{"formula": "m-hafnium oxide", "case": "nitrogen on the oxygen site complexed with scandium on the hafnium site, charge +1, spin 1/2, on the O site with 3 Hf at a mean 2.08 Å, about C1 symmetry", "xc": "r²SCAN on HSE06 geometries", "total spin population on the Hf atoms [electrons]": 0.01, "total spin population on the N atoms [electrons]": 0.78, "total spin population on the O atoms [electrons]": 0.21, "total spin population on the Sc atoms [electrons]": -0.01}
{"formula": "hafnon (hafnium silicate)", "case": "nitrogen on the oxygen site complexed with a silicon antisite on the hafnium site, charge -2, spin 1/2, about C1 symmetry", "xc": "HSE06 hybrid DFT", "total spin population on the Hf atoms [electrons]": 0.01, "total spin population on the N atoms [electrons]": 0.06, "total spin population on the O atoms [electrons]": 0.28, "total spin population on the Si atoms [electrons]": 0.64}